Computed values

Zr3SnO8 (I-42m, tetragonal) was studied in MACE-MPA-0 (machine-learned potential) (remark: doubtful: the cell and its end members may not have kept one structure), where its enthalpy of mixing ΔH_mix from the P42/nmc end members ZrO2 and SnO2 equals -10.37 meV per atom. Within HSE12, ZrSnO4 (I41/a) (remark: doubtful: it includes the strain energy of another functional's geometry) is found to have an enthalpy of mixing ΔH_mix from the P42/nmc end members ZrO2 and SnO2 of -25.23 meV per atom.